Computed values

W2Mo4RuRh (space group Pmmm) | PET-OMAD-S (machine-learned potential) | K0: 275 GPa
GaAlIn2S4 (space group Cm, monoclinic) | DFT-PBEsol | K0: 35 GPa